Compound, Symmetry, Functional, Computed band gap [eV]
potassium pentaselenide, P2_12_12_1, HSE, 1.59